Formula  Space group  Case  Functional  Remark  Result  experiment
AgInGeSe4  I-4  -  DFT-HSE06  -  calculated max. energy gap near EF 1.865 eV; calculated E_LUMO − E_HOMO 1.865 eV  AgInGeSe4 (tetragonal): band gap = 1.58 eV
Pd7In  -  (100)-cut slab, about 8 Å thick, with Cd for the outermost In  DFT-PBEsol  -  mean nearest-neighbour distance 2.722 Å; out-of-plane distance between the outermost atoms 6.208 Å; minimum distance d_min from a substitution site to any atom in the rest of the slab 2.824 Å  -
LuScO3  P63/mmc  La substituting for Sc, 1 in 6  optB88-vdW  doubtful: it includes the strain energy of another functional's geometry  substitutional energy 1.57 eV  -
Sc4FeBi  C2/c, monoclinic  (010)-oriented surface, 12.4 Å film  DFT-HSE06  -  D(E) averaged from about 0.2 eV below to about 0.2 eV above EF 0.520 states/eV per atom  -